Calculated properties

According to r²SCAN, LaFe₂Sb₂ (lanthanum iron antimonide) [I4/mmm, No. 139] has a mean atomic volume of 22.8 A^3/atom.
At the r²SCAN+U level, KFe₃O₆ (potassium iron oxide) [Cmcm, No. 63] shows a mean atomic volume of 14.5 A^3/atom.